First-principles data

bilayer of MoSSe (Se-Mo-S from the bottom) on WSe2 midway between AbA BcB and AbA CaC stacking, atomic planes listed from the bottom, A/B/C for anions, layers strained to share one in-plane unit cell / r2SCAN+rVV10 (remark: not checked against measurements) / energy relative to AbA BcB stacking 14.13 meV per unit cell / perpendicular distance between facing atomic planes of neighbouring layers 3.398 Å / out-of-plane potential difference (top minus bottom, in vacuum) -757.1 mV
a parallel bilayer of MoS2 in AbA AbA stacking, at +4% biaxial strain, sites lettered from the bottom, anions in capitals / LDA (remark: not checked against measurements) / energy relative to AbA BcB stacking 83.43 meV per unit cell / perpendicular distance between facing atomic planes of neighbouring layers 3.641 Å
bilayer of WSSe (Se-W-S from the bottom) on MoSSe (S-Mo-Se from the bottom) in AbA CaC stacking, atomic planes listed from the bottom, A/B/C for anions, layers strained to share one in-plane unit cell / HSE06-D3(BJ) on r2SCAN+rVV10 geometries (remark: not checked against measurements; sensitive to the layer spacing, which this method didn't relax) / energy relative to AbA BcB stacking -1.60 meV per unit cell
AA-stacked bilayer WS2 (parallel, AbA AbA), biaxial strain ε = +1%, site order: bottom to top, uppercase = anion / HSE06-D3(BJ) on r2SCAN+rVV10 geometries (remark: not checked against measurements; sensitive to the layer spacing, which this method didn't relax) / energy relative to AbA BcB stacking 124.26 meV per unit cell